DFT results

At the PBEsol on HSE06 geometries level, interstitial H (charge +1; 1.1 Å into the amorphous Al2O3 from the interface; nearest its centre are H at 0.0 Å, O at 1.0 Å and O at 1.9 Å) in a stack of amorphous InGaZn4O7 with an amorphous Al2O3 overlayer (remark: atoms' shifts narrowly missed their lab check; one small model of the interface) shows an initial-state Al 2p binding-energy shift caused by the defect (one atom 2.6 Å from the defect's centre, the higher in value of 2 sorts there) of 0.79 eV, an initial-state O 1s binding-energy shift caused by the defect (one atom 2.6 Å from the defect's centre) of 0.42 eV, an initial-state O 1s binding-energy shift caused by the defect (one atom 2.7 Å from the defect's centre, the lower in value of 2 sorts there) of 0.26 eV, an initial-state O 1s binding-energy shift caused by the defect (one atom 2.7 Å from the defect's centre, the higher in value of 2 sorts there) of 0.47 eV, an initial-state Zn 2p binding-energy shift caused by the defect (one atom 2.8 Å from the defect's centre) of 0.37 eV and an initial-state Al 2p binding-energy shift caused by the defect (one atom 2.9 Å from the defect's centre) of 0.50 eV.
According to PBEsol on HSE06 geometries, an O vacancy with added 2 F (charge 0; 0.5 Å into the amorphous Al2O3 from the interface; nearest its centre are F at 0.9 Å, F at 1.4 Å and Al at 1.6 Å) in a stack of amorphous InGaZnO4 with an amorphous Al2O3 overlayer (remark: atoms' shifts narrowly missed their lab check; one small model of the interface; includes a wider rearrangement of the stack; atoms move off their sites) has an initial-state Al 2p binding-energy shift caused by the defect (one atom 1.6 Å from the defect's centre) of 0.95 eV, an initial-state Al 2p binding-energy shift caused by the defect (one atom 2.2 Å from the defect's centre) of 0.25 eV, an initial-state O 1s binding-energy shift caused by the defect (one atom 2.4 Å from the defect's centre, the lower in value of 2 sorts there) of -0.14 eV, an initial-state O 1s binding-energy shift caused by the defect (one atom 2.4 Å from the defect's centre, the higher in value of 2 sorts there) of 0.38 eV, an initial-state Al 2p binding-energy shift caused by the defect (one atom 2.5 Å from the defect's centre) of 0.29 eV and an initial-state O 1s binding-energy shift caused by the defect (one atom 2.5 Å from the defect's centre) of 0.81 eV.
According to PBEsol on HSE06 geometries, an O vacancy (charge 0; 4.8 Å into the amorphous Al2O3 from the interface at the Ga face (0001) of GaN; nearest its centre are Al at 1.5 Å, Al at 1.6 Å and Al at 1.9 Å) in a stack of Al2O3/GaN(0001) (remark: atoms' shifts narrowly missed their lab check; one small model of the interface; the glass has partly ordered) has an initial-state Al 2p binding-energy shift caused by the defect (one atom 1.5 Å from the defect's centre) of 0.18 eV, an initial-state Al 2p binding-energy shift caused by the defect (one atom 1.6 Å from the defect's centre) of -0.13 eV, an initial-state Al 2p binding-energy shift caused by the defect (one atom 1.9 Å from the defect's centre) of -0.01 eV, an initial-state O 1s binding-energy shift caused by the defect (one atom 2.1 Å from the defect's centre) of 1.05 eV, an initial-state O 1s binding-energy shift caused by the defect (one atom 2.4 Å from the defect's centre) of 0.21 eV and an initial-state O 1s binding-energy shift caused by the defect (one atom 2.7 Å from the defect's centre) of -0.07 eV.
At the PBEsol on HSE06 geometries level, an O vacancy (charge +2; 3.1 Å into the amorphous Al2O3 from the interface; nearest its centre are O at 1.2 Å, Al at 1.7 Å and Al at 1.9 Å) in a stack of amorphous ZrO2 on amorphous Al2O3 (remark: atoms' shifts narrowly missed their lab check; one small model of the interface; includes a wider rearrangement of the stack; atoms move off their sites; the defect has rebonded away from its first site) shows an initial-state Al 2p binding-energy shift caused by the defect (one atom 3.0 Å from the defect's centre) of 0.68 eV, an initial-state O 1s binding-energy shift caused by the defect (one atom 3.0 Å from the defect's centre) of 0.27 eV, an initial-state Al 2p binding-energy shift caused by the defect (one atom 3.4 Å from the defect's centre) of 0.21 eV, an initial-state O 1s binding-energy shift caused by the defect (one atom 3.5 Å from the defect's centre, the lower in value of 2 sorts there) of 0.05 eV and an initial-state O 1s binding-energy shift caused by the defect (one atom 3.5 Å from the defect's centre, the higher in value of 2 sorts there) of 1.14 eV.
At the PBEsol on HSE06 geometries level, an O vacancy (charge -2; 0.5 Å into the amorphous Al2O3 from the interface; nearest its centre are Al at 1.5 Å, Hf at 2.1 Å and Al at 2.3 Å) in a stack of amorphous HfO2 on amorphous Al2O3 (remark: atoms' shifts narrowly missed their lab check; one small model of the interface) shows an initial-state Al 2p binding-energy shift caused by the defect (one atom 1.5 Å from the defect's centre) of -0.53 eV, an initial-state Hf 4f binding-energy shift caused by the defect (one atom 2.1 Å from the defect's centre) of -0.96 eV, an initial-state Al 2p binding-energy shift caused by the defect (one atom 2.3 Å from the defect's centre) of -0.35 eV, an initial-state O 1s binding-energy shift caused by the defect (one atom 2.6 Å from the defect's centre, the 3rd highest in value of 3 sorts there) of -0.42 eV, an initial-state O 1s binding-energy shift caused by the defect (one atom 2.6 Å from the defect's centre, the 2nd highest in value of 3 sorts there) of -0.09 eV and an initial-state O 1s binding-energy shift caused by the defect (one atom 2.6 Å from the defect's centre, the highest in value of 3 sorts there) of 0.10 eV.
At the PBEsol on HSE06 geometries level, an O vacancy with added 2 F (charge 0; 0.8 Å into the amorphous Al2O3 from the interface; nearest its centre are F at 0.9 Å, Al at 1.7 Å and F at 1.8 Å) in a stack of In2O3(001) (bixbyite, Ia-3) with an amorphous Al2O3 overlayer (remark: atoms' shifts narrowly missed their lab check; one small model of the interface; includes a wider rearrangement of the stack) shows an initial-state Al 2p binding-energy shift caused by the defect (one atom 1.7 Å from the defect's centre) of 0.30 eV, an initial-state O 1s binding-energy shift caused by the defect (one atom 2.3 Å from the defect's centre) of 0.23 eV, an initial-state In 3d binding-energy shift caused by the defect (one atom 2.5 Å from the defect's centre) of 0.32 eV, an initial-state O 1s binding-energy shift caused by the defect (one atom 2.7 Å from the defect's centre) of 0.16 eV, an initial-state O 1s binding-energy shift caused by the defect (one atom 2.8 Å from the defect's centre, the lower in value of 2 sorts there) of -0.31 eV and an initial-state O 1s binding-energy shift caused by the defect (one atom 2.8 Å from the defect's centre, the higher in value of 2 sorts there) of 0.00 eV.
At the PBEsol on HSE06 geometries level, an Al dangling bond (backed by three N) (charge +1; 1.2 Å into the Al0.25Ga0.75N from the interface at the metal face (0001) of Al0.25Ga0.75N; nearest its centre are Al at 0.0 Å, N at 1.8 Å and N at 1.8 Å) in a stack of Si3N4 on the polar faces of Al0.25Ga0.75N (remark: atoms' shifts narrowly missed their lab check; one small model of the interface) shows an initial-state Al 2p binding-energy shift caused by the defect (one atom 0.0 Å from the defect's centre) of 1.44 eV, an initial-state N 1s binding-energy shift caused by the defect (one atom 1.8 Å from the defect's centre, the lower in value of 2 sorts there) of 0.50 eV, an initial-state N 1s binding-energy shift caused by the defect (mean over 2 atoms 1.8 Å from the defect's centre, the higher in value of 2 sorts there) of 0.65 eV, an initial-state N 1s binding-energy shift caused by the defect (one atom 2.5 Å from the defect's centre) of 0.73 eV, an initial-state Al 2p binding-energy shift caused by the defect (one atom 2.8 Å from the defect's centre) of 0.52 eV and an initial-state Ga 2p binding-energy shift caused by the defect (one atom 2.8 Å from the defect's centre, the lower in value of 2 sorts there) of 0.50 eV.
At the PBEsol on r2SCAN geometries level, H on O's site (1.8 Å into the amorphous Al2O3 from the electrode's outer plane; nearest its centre are H at 0.0 Å, Al at 1.7 Å and Ti at 2.0 Å) in a stack of amorphous Al2O3 sandwiched between TiN(001) electrodes with 5.2 additional O atoms/nm² (remark: atoms' shifts narrowly missed their lab check; one small model of the interface; the stack has a lower, rebuilt form) shows an initial-state Al 2p binding-energy shift caused by the defect (one atom 1.7 Å from the defect's centre) of 0.20 eV, an initial-state Ti 2p binding-energy shift caused by the defect (one atom 2.0 Å from the defect's centre) of -0.32 eV, an initial-state Al 2p binding-energy shift caused by the defect (one atom 2.5 Å from the defect's centre) of -0.04 eV, an initial-state O 1s binding-energy shift caused by the defect (mean over 2 atoms 2.7 Å from the defect's centre) of 0.12 eV, an initial-state N 1s binding-energy shift caused by the defect (one atom 2.8 Å from the defect's centre, the lower in value of 2 sorts there) of 0.04 eV and an initial-state N 1s binding-energy shift caused by the defect (one atom 2.8 Å from the defect's centre, the higher in value of 2 sorts there) of 0.10 eV.